Calculated properties

tetragonal MgLa14Bi [P4/mmm, No. 123], neutral lanthanum vacancy (VLa) (site 4 of 5), 32-atom host supercell / mBEEF / near-Fermi-level density of states (DOS, window half-width ≈ 0.4 eV): 1.479 states/eV per atom
monoclinic Mg13Mn (1 0 0) surface [C2/m, No. 12], 12.3 Å thick / r²SCAN (remark: not the ground state) / average nearest-neighbor distance ⟨dNN⟩: 2.957 Å / distance between the top and bottom atomic planes of the slab: 11.37 Å / shortest interatomic distance: 2.867 Å
triclinic Au3Te6Br2Cl [P1, No. 1] / rVV10 / E_f: -0.29 eV/atom
tetragonal Y2IrGa [P4/mmm, No. 123], neutral nitrogen at an interstitial site (N_i), 32-atom host supercell / r²SCAN / near-Fermi-level density of states (DOS, window half-width ≈ 0.4 eV): 0.453 states/eV per atom
PtNb2Se6 [C2/m] / r2SCAN+rVV10+SOC / near-Fermi-level density of states (DOS, window half-width ≈ 0.2 eV): 0.182 states/eV per atom
trigonal RbMgSbBr6 (11-20) surface [P312, No. 149], 10.6 Å thick / HSE / E_vac − E_CBM: 3.52 eV
Ti4MnSe8 [I-4m2], neutral Ti vacancy, 26-atom cell / GGA-PBEsol / mean outward relaxation of the nearest neighbours around the defect: 0.030 Å / maximum host-atom displacement: 0.178 Å
monoclinic Mg2MnSe3 [Cm, No. 8], neutral selenium vacancy (VSe) (next to 2 Mg and 2 Mn), 30-atom host supercell / GGA-PBEsol (remark: not the ground state; doubtful: it relaxed to a cell whose proportions differ from the given one's by over 8%) / net spin magnetic moment per cell: 25 Bohr magnetons / largest local magnetic moment (spin contribution): 4.185 Bohr magnetons